{"compound": "huntite-type GdFe3(BO3)4", "method": "BLYP", "polycrystalline shear modulus G [GPa]": 50.0, "effective isotropic Young modulus Y [GPa]": 135, "orientation-averaged Poisson's ratio": 0.347, "elastic tensor component C11 [GPa]": 272, "elastic tensor component C12 [GPa]": 154, "elastic tensor component C13 [GPa]": 85.0}
{"compound": "BaSO4", "space_group": "Pnma", "method": "r²SCANh", "polycrystalline shear modulus G [GPa]": 20.6, "effective isotropic Young modulus Y [GPa]": 55.5, "orientation-averaged Poisson's ratio": 0.344, "elastic tensor component C11 [GPa]": 98.1, "elastic tensor component C12 [GPa]": 52.3, "elastic tensor component C13 [GPa]": 35.2, "expt.": "shear modulus = 22.8 GPa (barite), Young's modulus = 57.8 GPa (barite, polycrystal, natural massive barite), Poisson's ratio = 0.33 (barite, isotropic polycrystal average)"}
{"compound": "zinc-blende CdS", "space_group": "F-43m", "method": "PBE+D3", "polycrystalline shear modulus G [GPa]": 15.9, "effective isotropic Young modulus Y [GPa]": 43.9, "orientation-averaged Poisson's ratio": 0.376, "elastic tensor component C11 [GPa]": 70.1, "elastic tensor component C12 [GPa]": 53.2, "elastic tensor component C13 [GPa]": 53.2, "expt.": "CdS (P63mc): Young's modulus = 45 GPa; CdS (hexagonal, P63mc): shear modulus = 15 GPa (293 K, polycrystal average from single-crystal data), Poisson's ratio = 0.38 (polycrystal, 293 K)"}
{"compound": "auricupride (Cu3Au)", "method": "HSEsol", "polycrystalline shear modulus G [GPa]": 49.0, "effective isotropic Young modulus Y [GPa]": 133, "orientation-averaged Poisson's ratio": 0.358, "elastic tensor component C11 [GPa]": 189, "elastic tensor component C12 [GPa]": 139, "elastic tensor component C13 [GPa]": 139, "expt.": "C11 = 190.7 GPa (single crystal), C12 = 138.3 GPa (fcc, single crystal, ordered); Cu3Au (fcc, Fm-3m): Young's modulus = 114.74 GPa (polycrystal)"}